DFT results

According to r2SCAN meta-GGA, Li2HfZrO2N2 [P4/mmm] has a r2SCAN Eg w/o SOC of 0.14 eV.

According to r2SCAN meta-GGA, Sr2ThZrN4 [P2/m] has a r2SCAN Eg w/o SOC of 0.43 eV.

According to r2SCAN meta-GGA, Rb3OF [C2/c] has a r2SCAN Eg w/o SOC of 0.76 eV.

At the r2SCAN meta-GGA level, TlInF2 [P4mm] shows a r2SCAN Eg w/o SOC of 0.64 eV.

According to r2SCAN meta-GGA, Mg3Ta2O8 [C2/c] has a r2SCAN Eg w/o SOC of 5.11 eV.

At the r2SCAN meta-GGA level, TlPaTiO5 [C2/c] shows a r2SCAN Eg w/o SOC of 3.23 eV.

At the r2SCAN meta-GGA level, Ba3BiP [P21/c] shows a r2SCAN Eg w/o SOC of 0.93 eV.

According to r2SCAN meta-GGA, Sr5SiSb2 [Pnma] has a r2SCAN Eg w/o SOC of 0.78 eV.

At the r2SCAN meta-GGA level, Ca3UO6 [R-3] shows a r2SCAN Eg w/o SOC of 2.51 eV.

According to r2SCAN meta-GGA, Al2Ge2O7 [C2/m] has a r2SCAN Eg w/o SOC of 4.58 eV.

At the r2SCAN meta-GGA level, SrGa4Se7 [Pmn21] shows a r2SCAN Eg w/o SOC of 2.33 eV.

At the r2SCAN meta-GGA level, (C6H10O4N2)Cl2 [P-1] shows a r2SCAN Eg w/o SOC of 3.53 eV.

According to r2SCAN meta-GGA, Ra2Ca2Bi2S [I4/mmm] has a r2SCAN Eg w/o SOC of 0.84 eV.

According to r2SCAN meta-GGA, pure-silica chabazite (SiO2) [R-3m] has a r2SCAN Eg w/o SOC of 6.58 eV. Measurements on SiO2 (amorphous, fused silica) find a band gap of 9.0 eV (298 K).

At the r2SCAN meta-GGA level, FeTa2S6 [Cm] shows a r2SCAN Eg w/o SOC of 1.34 eV.

According to r2SCAN meta-GGA, C15H14INO [P21] has a r2SCAN Eg w/o SOC of 2.82 eV.

According to r2SCAN meta-GGA, SnV4O12 [C2] has a r2SCAN Eg w/o SOC of 3.05 eV.

At the r2SCAN meta-GGA level, Pb3Te2S [Immm] shows a r2SCAN Eg w/o SOC of 0.75 eV.

At the r2SCAN meta-GGA level, Tl2Sn2S3 [C2/c] shows a r2SCAN Eg w/o SOC of 0.85 eV.

At the r2SCAN meta-GGA level, C6H9NO5S [P21] shows a r2SCAN Eg w/o SOC of 4.05 eV.

At the r2SCAN meta-GGA level, RbAgSO4 [P31c] shows a r2SCAN Eg w/o SOC of 3.24 eV.

According to r2SCAN meta-GGA, C30H22Cl2N2O4Pt [P-1] has a r2SCAN Eg w/o SOC of 2.19 eV.

At the r2SCAN meta-GGA level, Pb2SeBr2 [R-3m] shows a r2SCAN Eg w/o SOC of 1.75 eV.

According to r2SCAN meta-GGA, CaBi2O4 [R-3m] has a r2SCAN Eg w/o SOC of 2.61 eV.